First-principles data

According to LAK on r²SCAN geometries, an O atom (neighbours In at 2.10 Å (which has 4 O), In at 2.15 Å (5 O), In at 2.18 Å (5 O), Zn at 2.38 Å (5 O); 2.52 Å from the defect) at interstitial H (charge 0; as H on metal; nearest metals Zn at 1.8 Å, In at 2.1 Å, In at 2.7 Å, Ga at 3.2 Å and In at 3.5 Å) in InGaZnO4 quenched into the amorphous state at 270 K ps⁻¹ (remark: a learned potential made the glass; the structure isn't a minimum in HSE06; this form is never the stable one in HSE06) has an isotropic ¹⁷O hyperfine coupling of -27.0 MHz, a principal ¹⁷O hyperfine value (smallest in size) of -6.1 MHz, a principal ¹⁷O hyperfine value (middle in size) of -6.5 MHz and a principal ¹⁷O hyperfine value (largest in size) of -68.4 MHz.